First-principles data

[PET-OMAD-S (machine-learned potential)] orthorhombic V2HfTa2C5 (Immm, orthorhombic), (010) facet, 6.6 Å film: surface energy σ = 1.53 J/m^2
[DFT-PBE] MgZn5O6 (R3), In substituting for Zn (site 3 of 3), 1 in 10: lattice parameter a = 5.758 angstrom, unit-cell edge length c = 16.04 angstrom, average bond length at the dopant site (4 nearest neighbors) = 2.129 angstrom, volume change per atom = 3.506 %
[MS2] hexagonal Sc3CuS3Se2 (P-62m, hexagonal) (remark: doubtful: it includes the strain energy of another functional's geometry): E_form = -1.25 eV atom⁻¹
[WC] monoclinic B2NAs (Pm, monoclinic), silicon incorporated on the boron sublattice (Si_B) (site 6 of 6), 16.7% Si: density of states within about 0.4 eV of the Fermi energy = 0.166 states/eV per atom